## LaTi₃SnSb₃ (Fmmm, no. 69)
DFT-r2SCAN results
mean surface energy of the equilibrium shape: 0.74 J/m²
share of the equilibrium shape on its main form of face: 57 %
flatness of the equilibrium shape: 2.42
elongation of the equilibrium shape: 1.05
sphericity of the equilibrium shape: 0.78
formation energy of a 5 nm particle: -0.572 eV per atom

## hafnium disilicide (Pmmn, no. 59)
DFT-r2SCAN results
mean surface energy of the equilibrium shape: 1.55 J/m²
flatness of the equilibrium shape: 1.17
elongation of the equilibrium shape: 1.14
formation energy of a 5 nm particle: -0.314 eV per atom

## ilmenite sodium bismuthate (R3̄, no. 148)
DFT-PBEsol results
mean surface energy of the equilibrium shape: 0.51 J/m²
share of the equilibrium shape on its main form of face: 45 %
flatness of the equilibrium shape: 2.93
elongation of the equilibrium shape: 1
sphericity of the equilibrium shape: 0.78
formation energy of a 5 nm particle: -1.138 eV per atom

## Zr₃Tl₂C₂ (R3̄m, no. 166)
DFT-r2SCAN results
mean surface energy of the equilibrium shape: 0.97 J/m²
share of the equilibrium shape on its main form of face: 46 %
flatness of the equilibrium shape: 2.07
elongation of the equilibrium shape: 1
sphericity of the equilibrium shape: 0.79
formation energy of a 5 nm particle: -0.509 eV per atom

## Ti4Cd5N3 (P-3m1)
DFT-r2SCAN results
mean surface energy of the equilibrium shape: 0.56 J/m²
share of the equilibrium shape on its main form of face: 67 %
flatness of the equilibrium shape: 3.96
elongation of the equilibrium shape: 1
sphericity of the equilibrium shape: 0.65
formation energy of a 5 nm particle: -0.910 eV per atom

## ilmenite sodium antimonate, face: (0 0 1)
DFT-r2SCAN results
mean surface energy of the equilibrium shape: 0.67 J/m²
share of the equilibrium shape on its main form of face: 46 %
flatness of the equilibrium shape: 2.97
elongation of the equilibrium shape: 1
sphericity of the equilibrium shape: 0.77
formation energy of a 5 nm particle: -1.705 eV per atom

## α-yttrium fluorosulfide
DFT-r2SCAN results
mean surface energy of the equilibrium shape: 0.71 J/m²
share of the equilibrium shape on its main form of face: 49 %
flatness of the equilibrium shape: 1.4
elongation of the equilibrium shape: 1
sphericity of the equilibrium shape: 0.90
formation energy of a 5 nm particle: -3.253 eV per atom

## Ta₆AsSe (P2₁/m, no. 11)
DFT-r2SCAN results
mean surface energy of the equilibrium shape: 1.33 J/m²
share of the equilibrium shape on its main form of face: 50 %
flatness of the equilibrium shape: 1.9
elongation of the equilibrium shape: 1.28
sphericity of the equilibrium shape: 0.81
formation energy of a 5 nm particle: -0.118 eV per atom